First-principles data

gaseous WCp, name: (cyclopentadienyl)tungsten by PBE0-D3(BJ)//ωB97X-D3(BJ) (remark: not checked against measurements; a ground state's spin is unsure; a structure keeps a stray imaginary mode; the ion may have a lower form) -> ionization energy (adiabatic) 6.23 eV
gaseous Mn(OH)2, name: dihydroxomanganese by B2GP-PLYP-D3(BJ)//ωB97X-D3(BJ) (remark: not checked against measurements) -> ionization energy (adiabatic) 9.44 eV
gaseous CoCp(C2H4)2, name: (cyclopentadienyl)bis(ethylene)cobalt by r2SCAN-D4//ωB97X-D3(BJ) (remark: not checked against measurements; the double hybrid and the other functionals disagree) -> ionization energy (adiabatic) 6.64 eV, adiabatic electron affinity (AEA) 0.29 eV, first VDE of the corresponding monoanion 0.80 eV
gaseous LaCl2I, name: dichloroiodolanthanum by ωB97M-V//ωB97X-D3(BJ) (remark: not checked against measurements) -> ionization energy (adiabatic) 9.07 eV, adiabatic electron affinity (AEA) 1.57 eV
gaseous CF3CF2CHOH by ωB97M-V//ωB97X-D3(BJ) (remark: not checked against measurements) -> ionization energy (adiabatic) 8.12 eV
gaseous SbH(NHMe), name: hydrido(methylamido)antimony by ωB97M-V//ωB97X-D3(BJ) (remark: not checked against measurements) -> ionization energy (adiabatic) 6.97 eV
gaseous SeCl(OiPr), name: chloro(isopropoxo)selenium by r2SCAN-D4//ωB97X-D3(BJ) (remark: not checked against measurements; the ion is at best metastable) -> ionization energy (adiabatic) 8.21 eV
gaseous CF3CFCH2OH by ωB97M-V//ωB97X-D3(BJ) (remark: not checked against measurements) -> adiabatic ionisation potential (AIP) for forming the rearranged cation 8.22 eV
gaseous RuClBr2, name: dibromochlororuthenium by ωB97M-V//ωB97X-D3(BJ) (remark: not checked against measurements; a ground state's spin is unsure) -> ionization energy (adiabatic) 9.42 eV
gaseous Ti(vinyl)3, name: trivinyltitanium by ωB97M-V//ωB97X-D3(BJ) (remark: not checked against measurements) -> ionization energy (adiabatic) 6.24 eV
gaseous CCl3Br, name: bromotrichloromethane by B2GP-PLYP-D3(BJ)//ωB97X-D3(BJ) (remark: not checked against measurements) -> adiabatic ionization energy (cation is a weakly bound complex of fragments) 9.99 eV, adiabatic electron affinity (AEA) 1.44 eV, first VDE of the corresponding monoanion 3.06 eV
gaseous Ga(CH2Ph)Cl2, name: (benzyl)dichlorogallium by B2GP-PLYP-D3(BJ)//ωB97X-D3(BJ) (remark: not checked against measurements) -> ionization energy (adiabatic) 8.48 eV, adiabatic electron affinity (AEA) 1.36 eV, first VDE of the corresponding monoanion 2.52 eV
gaseous ZrBr4, name: zirconium tetrabromide by CCSD(T)//ωB97X-D3(BJ) (remark: not checked against measurements) -> ionization energy (adiabatic) 10.45 eV, vertical electron affinity EA_v 1.28 eV, adiabatic electron affinity (AEA) 1.78 eV, first VDE of the corresponding monoanion 2.14 eV
gaseous Mo(C4H6)(CO)2, name: (butadiene)dicarbonylmolybdenum by PBE0-D3(BJ)//ωB97X-D3(BJ) (remark: not checked against measurements; a ground state's spin is unsure) -> ionization energy (adiabatic) 7.12 eV
gaseous P(CF3)3, name: tris(trifluoromethyl)phosphine by PBE0-D3(BJ)//ωB97X-D3(BJ) (remark: not checked against measurements) -> ionization energy (adiabatic) 10.42 eV, adiabatic electron affinity (AEA) 0.72 eV, first VDE of the corresponding monoanion 2.91 eV
gaseous TiBr4, name: titanium tetrabromide by CCSD(T)//ωB97X-D3(BJ) (remark: not checked against measurements) -> ionization energy (adiabatic) 10.38 eV
gaseous NHBr, name: bromohydridonitrogen by CCSD(T)//ωB97X-D3(BJ) (remark: not checked against measurements; a ground state's spin is unsure) -> ionization energy (adiabatic) 10.21 eV
gaseous GaEt2Cl, name: chlorodiethylgallium by PBE0-D3(BJ)//ωB97X-D3(BJ) (remark: not checked against measurements) -> ionization energy (adiabatic) 8.55 eV, adiabatic electron affinity (AEA) 0.50 eV, first VDE of the corresponding monoanion 1.48 eV
gaseous CoO(OH), name: hydroxooxocobalt by ωB97M-V//ωB97X-D3(BJ) (remark: not checked against measurements; a ground state's spin is unsure; spin-contaminated) -> ionization energy (adiabatic) 10.45 eV
gaseous TMCTS, name: 2,4,6,8-tetramethylcyclotetrasiloxane by r2SCAN-D4//ωB97X-D3(BJ) -> ionization energy (adiabatic) 9.08 eV
gaseous GaCl, name: gallium monochloride by CCSD(T)//ωB97X-D3(BJ) (remark: not checked against measurements) -> ionization energy (adiabatic) 9.94 eV, adiabatic electron affinity (AEA) 0.19 eV, first VDE of the corresponding monoanion 0.31 eV
gaseous CoOBr, name: bromooxocobalt by B2GP-PLYP-D3(BJ)//ωB97X-D3(BJ) (remark: not checked against measurements) -> adiabatic ionisation potential (AIP) for forming the rearranged cation 10.59 eV, vertical electron affinity EA_v 2.53 eV, adiabatic electron affinity (AEA) 2.55 eV, first VDE of the corresponding monoanion 2.62 eV
gaseous SnCl(NMe2), name: chloro(dimethylamido)tin by r2SCAN-D4//ωB97X-D3(BJ) (remark: not checked against measurements; a structure keeps a stray imaginary mode) -> ionization energy (adiabatic) 7.73 eV
gaseous AlMe(NH2)2, name: diamido(methyl)aluminium by PBE0-D3(BJ)//ωB97X-D3(BJ) (remark: not checked against measurements) -> ionization energy (adiabatic) 8.72 eV